DFT results

1. AlN (aluminum nitride) (space group No. 216), (1 1 0)-oriented surface, 6.2-Å-thick slab: PBE0@PBE electron affinity 2.5 eV [experiment: AlN (P63mc): electron affinity 1.9 eV]
2. CdTiBr₃Cl₃, isolated sheet: AM05 electron affinity 5.5 eV